Computed values

amorphous SiO2 with 4.1 F per nm², etch step (*O)2SiF2 + CF3(g) → (*O)SiF2(CF3) + *O• (CF3• breaking the Si-O back bond, from the Si side), at a site with one Si that starts bonded to F at 1.56, F at 1.58, O at 1.60 and O at 1.61 Å, whose 1.61 Å bond breaks, 1.45 nm² cell
functional: r²SCAN+rVV10
remark: one patch of a glass that a learned potential made; one site of one small amorphous model; the surface is metastable, as it has a lower form; charges from the smooth valence density
net Bader charge on the atoms originating from the gas at the transition state: -0.65 e
Bader charge summed over all atoms from the incoming gas in the adsorbed-product configuration: -0.68 e

structural model 4 of SiO2 on (001)-oriented Si, O atom (bonded to 1 H at 0.96 Å and 1 Si at 1.60 Å with an angle of 121°; 7.5 Å into the amorphous SiO2 from the interface) in a stack
functional: HSE06
remark: one small model of the interface
ground-state intrinsic atomic orbital charge q_IAO of O: -0.85 e

hydrolysis of Si(NH2)(OH)2-OSiH3 (a SiON cluster model) at the Si-O bond by liquid water, 3 further explicit waters, in pure water, associative path
functional: r²SCAN-D4/SMD//B3LYP-D4
remark: this method missed its lab check; probably overstates the barrier, as another protonated group would leave first
Gibbs free energy barrier at 25 °C (largest rise from the reactants or any preceding minimum): 60.8 kJ mol⁻¹
log10 k (Eyring, per bond, k in s⁻¹, 25 °C, pure water): 2.1

gas-phase reaction VI4 + H2O → VI3(OH) + HI
functional: PBE0-D3(BJ)
remark: not checked against measurements
reaction enthalpy change, ΔH_rxn (298 K): 16.6 kJ mol⁻¹
reaction entropy at 298 K and 1 bar: 21 J/(mol K)

bare amorphous InGaZnO4, etch step COF2(g) → COF (on 1 Ga and 1 O) + F (on 2 Zn) (COF2 breaking its C-F bond), 1.16 nm² cell
functional: r²SCAN+rVV10
remark: one patch of a glass that a learned potential made; the saddle covers only a later part of the step; charges from the smooth valence density
net Bader charge on the atoms originating from the gas at the transition state: -0.20 e

pair of neutral Co and Ir atoms in vacuum, lowest electronic state found, head-on collision, by centre-of-mass energy
functional: scalar-relativistic r²SCAN
remark: not checked against measurements; r2SCAN's free Co atom has a configuration that isn't the lowest in CCSD(T); lacks spin-orbit coupling, which matters here
classical turning point at 1 eV: 1.665 angstrom
classical turning point at 3 eV: 1.604 angstrom
classical turning point at 10 eV: 1.471 angstrom
classical turning point at 30 eV: 1.289 angstrom
classical turning point at 100 eV: 1.063 angstrom

W at the (20-21)[1-210] symmetric tilt grain boundary in hcp Ru, 1.39 solute atoms per nm²
functional: RPBE
remark: the same calculation in r2SCAN missed its lab check
most negative segregation energy among the sites, from the most stable site in bulk Ru (negative = attractive): -0.19 eV

clean CoSi2(111) surface with Si–Co–Si trilayer termination, surface Si atom (bonded to 3 Co and 2 Si, and to N of the adsorbate; level with the adsorbate-free surface's top heavy atom; one of 3 alike) beside intact adsorbed Ti(NMe2)4, coverage 0.91 per nm²
functional: PBEsol ΔSCF on r²SCAN+rVV10 geometries
remark: its lab check passed, but had no case like this
Si 2p3/2 BE (vs. EF, one-point calibration to experiment): 99.56 eV
Si 2p3/2 binding energy shift relative to the substrate peak: -0.01 eV